(111) A15 V3As surface; DFT (r2SCAN); surface energy: 2.46 J/m^2
(100) orthorhombic ZrVW surface (Imma); DFT (r2SCAN); surface energy: 2.70 J/m^2
(213) tetragonal Ag2BeSnTe4 surface (I-42m); r2SCAN+rVV10; surface energy: 0.44 J/m^2
(100) cubic Mg15PtS16 surface (Im-3m); DFT (r2SCAN); surface energy: 0.47 J/m^2
TlAuO2 (R-3m), (01-12) surface; DFT (r2SCAN); surface energy: 0.52 J/m^2
Ti4GeN3 (P63/mmc), (10-11) surface; r2SCAN+rVV10; surface energy: 2.15 J/m^2
AgIn2AsS2 (Cc), (110) surface; r2SCAN+rVV10; surface energy: 0.64 J/m^2
(203) tetragonal Ti2ZnAl surface (P4/mmm); DFT (PBEsol); surface energy: 2.04 J/m^2
(100) cubic Gd3InO surface (Pm-3m); r2SCAN+rVV10; surface energy: 1.23 J/m^2
CsTmCdTe3 (Cmcm), (010) surface; r2SCAN+rVV10 (remark: may be polar); surface energy: 0.64 J/m^2
(20-21) Zr2InN MAX phase surface; DFT-LDA; surface energy: 1.83 J/m^2
(101) orthorhombic Sr2CaAlO4F surface (Ima2); DFT (r2SCAN); surface energy: 1.00 J/m^2
orthorhombic scandium(III) molybdate (Sc2Mo3O12) (Pbcn), (100) surface plane; DFT (r2SCAN); surface energy: 0.37 J/m^2
(001) monoclinic Sc3In2Se6 surface (C2/m); r2SCAN+rVV10; surface energy: 0.17 J/m^2
Mg2Rh3Sn (Cmmm), (101) surface; DFT (r2SCAN); surface energy: 1.91 J/m^2
(103) orthorhombic NaSn2S3 surface (Immm); RPBE; surface energy: 0.08 J/m^2
GdPd3 (Pm-3m), (110) surface; DFT (r2SCAN); surface energy: 1.59 J/m^2
(0001) rhombohedral Nd2Fe4Rh13 surface (R3m); DFT (r2SCAN); surface energy: 1.96 J/m^2
(011) monoclinic Hf2MoO6 surface (P21/c); r2SCAN+rVV10; surface energy: 1.49 J/m^2
(110) C15 Laves phase CeIr2 surface; DFT (PBEsol); surface energy: 2.14 J/m^2
ErCu4Be (R3m), (10-14) surface; DFT (r2SCAN); surface energy: 1.79 J/m^2
(101) kesterite Na2ZnSnS4 surface; DFT (r2SCAN); surface energy: 0.44 J/m^2
(001) tetragonal strontium hafnium oxide surface; DFT (r2SCAN); surface energy: 1.34 J/m^2
TiV3C2As2 (P3m1), (10-12) surface; DFT (PBEsol); surface energy: 2.13 J/m^2